Computed values

With DFT-r2SCAN, we obtain for AlZr3N2 in P6_3/mmc an Al root mean square displacement (1D RMSD) at 298 K of 0.094 angstrom, a Zr root mean square displacement (1D RMSD) at 298 K of 0.056 angstrom and a N root mean square displacement (1D RMSD) at 298 K of 0.063 angstrom.